Computed values

When rhombohedral NaTaN2 [#166] (-2.4% biaxial strain parallel to (11-20)) is calculated with DFT-PBEsol, the reciprocal of the direction-averaged inverse hole effective mass is 0.345 m₀, the shear modulus (VRH average) is 116.9 GPa, the VRH-averaged elastic modulus E is 285.4 GPa, the strain energy is 15.49 meV per atom and the average in-plane stress (σxx + σyy)/2 (tensile > 0) is -8.976 GPa.

We ran DFT-PBEsol on rhombohedral SrHgO2 [#166] (remark: doubtful) and found that its mean phonon thermal conductivity κph at a temperature of 300 K is 11.16 W m-1 K-1, its c-axis phonon thermal conductivity κph at T = 300 K is 14.86 W m-1 K-1 and its lattice thermal conductivity (κxx + κyy + κzz)/3 at 300 K with one isotope per element is 11.26 W m-1 K-1.